Calculated properties

Formula & System & Theory & Remark & Result \\
\hline
fcc Cu Σ3(111)[1-10] symmetrical tilt grain boundary with Ga solute & 1 solute atom per 0.66 nm² & RPBE & only its sign in r2SCAN was checked against measurements & Rice-Wang strengthening energy per solute atom (positive = strengthening, negative = embrittling), solute in its most stable site on either fracture surface -0.39 eV \\
Zr at the coincidence interface of Cu(111) with β-Si3N4(0001) & one solute atom per 0.50 nm², matched at 9:1 surface cells, rotated by 0°, Si3N4 strained by -0.3% and -0.3% & RPBE & the same calculation in r2SCAN missed its lab check; an idealized interface, with no sites tried inside the Si3N4; the conductor would break within itself first; the fracture surfaces are metastable & change in ideal work of separation per segregant atom, Rice-Wang thermodynamic model, segregant on the Cu fracture surface (negative if embrittling) 1.12 eV \\
Th solute atom in the Σ7 (321)/[-111] symmetric tilt GB in face-centred cubic Ir & 1 solute atom per 0.83 nm² & RPBE & only its sign in r2SCAN was checked against measurements & Rice-Wang strengthening energy per solute atom (positive = strengthening, negative = embrittling), solute in its most stable site on either fracture surface -2.66 eV \\
Sb incorporated on the Si sublattice at the CoSi2/3C-SiC coincidence interface (both crystals (111)-oriented and Si-terminated) & 1 solute per 1.10 nm², 9:13 surface unit cell match, twist angle 13.9°, SiC strain 1.5% and 1.5% & DFT (PBEsol) & the same calculation in r2SCAN missed its lab check; an idealized interface, with no sites tried inside the SiC & solute-induced change in the work of separation per solute atom in the Rice-Wang model, solute on the CoSi2 side after fracture (negative = embrittling) -1.81 eV \\